Formula	System	Theory	Remark	Adsorption energy of the intact molecule, negative when bound [eV]
a-Ta2O5 with an OH site density of 4.7 sites/nm²	HfCl4 adsorbed on a full inhibitor layer of (dimethylamino)trimethylsilane (bound by SiMe3(NMe2) + H* → SiC3H9* + C2H7N; 3.9 per nm²), cell footprint 1.27 nm²	r²SCAN+rVV10	not checked against measurements; one patch of a glass that a learned potential made; the slab has a lower form	-0.41
native oxide of tungsten, modeled as amorphous WO3 with 4.1 OH per nm²	tricarbonyl(trimethylenemethane)ruthenium adsorbed on a full inhibitor layer of butylphosphonic acid (bound by BuPO3H2 + OH* → PC4H10O3* + H2O; 1.4 per nm²), cell footprint 1.46 nm²	rev-vdW-DF2//r²SCAN+rVV10	not checked against measurements; one patch of a glass that a learned potential made	-0.63